Computed values

Formula; Symmetry; Theory; Result
cubic Cs3HTe; No. 221; r2SCAN+SOC; "valence split off energy 0.69 eV; valence spin splitting 0.00 meV; valence spin splitting coefficient α 0.00 eV Å; conduction spin splitting 0.00 meV; conduction spin splitting coefficient α 0.00 eV Å"
tetragonal ordered CaTe0.5Se0.5; No. 123; r2SCAN+SOC; "valence split off energy 0.66 eV; valence spin splitting 0.00 meV; valence spin splitting coefficient α 0.00 eV Å; conduction spin splitting 0.00 meV; conduction spin splitting coefficient α 0.00 eV Å"
monoclinic ordered Mg0.5Zn0.5Se; No. 8; r2SCAN+SOC; "valence split off energy 0.37 eV; valence spin splitting 0.00 meV; conduction spin splitting 0.00 meV"
cubic H6KRb2Rh; No. 225; r2SCAN+SOC; "valence split off energy 0.21 eV; valence spin splitting 0.00 meV; valence spin splitting coefficient α 0.00 eV Å; conduction spin splitting 0.00 meV; conduction spin splitting coefficient α 0.00 eV Å"
cubic B6Mg4O12S; No. 217; r2SCAN+SOC; "valence split off energy 0.037 eV; valence spin splitting 0.00 meV; conduction spin splitting 0.00 meV"
triclinic Al2SeTe3Zn; No. 1; r2SCAN+SOC; "valence split off energy 0.72 eV; valence spin splitting 0.00 meV; valence spin splitting coefficient α 0.09 eV Å; conduction spin splitting 5 meV; conduction spin splitting coefficient α 0.28 eV Å"
orthorhombic AgBaSe3Y; No. 63; r2SCAN+SOC; "valence split off energy 0.31 eV; valence spin splitting 0.00 meV; valence spin splitting coefficient α 0.00 eV Å; conduction spin splitting 0.00 meV; conduction spin splitting coefficient α 0.00 eV Å"
tetragonal As4BeCdSn2; No. 82; r2SCAN+SOC; "valence split off energy 0.32 eV; valence spin splitting 0.00 meV; valence spin splitting coefficient α 0.20 eV Å; conduction spin splitting 0.00 meV; conduction spin splitting coefficient α 0.22 eV Å"